First-principles data

formula; case; method; remark; shortest bond length Ru-Al [Å]; longest bond length Ru-Al [Å]; shortest bond length Ru-Ru [Å]; longest bond length Ru-Ru [Å]; bond length Ru-Cl (to the adsorbate) [Å]
clean RuAl(110) surface; "surface Ru atom (bonded to 6 Al and 4 Ru, and to Cl of the adsorbate; 0.1 Å above the adsorbate-free surface's top heavy atom; one of 2 alike) beside reacted SiCl2 (split into ClSi (on Al and Ru) and Cl (on Al and Ru)), adsorption density 1.00 nm⁻²"; r2SCAN+rVV10; other products may be lower; 2.51; 2.66; 2.93; 3.03; 2.48